{"compound": "N₂H₄* decomposition to 2 NH₂* on the (211) surface of rhodium already carrying 1.7 cyclopentadienyl (Cp) groups per square nanometer", "system": "1.78 nm² cell", "method": "rev-vdW-DF2", "remark": "the search may have missed a lower arrangement of the layer", "r‡(N–N), breaking bond [Å]": 1.84, "imaginary frequency of the transition state (magnitude, rigid slab) [1/cm]": 382, "net adsorbate charge at the transition state from Bader analysis [e]": -0.03, "change in forward activation energy on including zero-point energy [eV]": -0.11}